DFT results

tetragonal WGeSi in I4mm, no. 107 | revTPSS | average DOS within approximately ±0.4 eV of the Fermi level: 0.182 states/eV per atom
cubic LiCoSc2 in Fm-3m, no. 225, neutral point defect Sc_Li, supercell of 32 atoms | GGA-PBEsol | average DOS within approximately ±0.4 eV of the Fermi level: 0.702 states/eV per atom
orthorhombic AgF2 | r2SCAN+D3(BJ) | average DOS within approximately ±0.4 eV of the Fermi level: 0.505 states/eV per atom
tetragonal InLiO in P4/mmm, no. 123, -1.5% biaxial strain in the (001) plane, indexed on the ordered cell | SCAN | average DOS within approximately ±0.4 eV of the Fermi level: 0.152 states/eV per atom